Cr2Ag2SbS6 (space group C2/m), substitutional vanadium on the Cr site, 1/6 substitution by r²SCAN+rVV10 → total spin magnetic moment of the cell 14 μB, maximum site-projected spin moment 2.762 μB
W2Co2NiRh (space group C2) by HSE12s → density of states within about 0.4 eV of the Fermi energy 0.544 states/eV per atom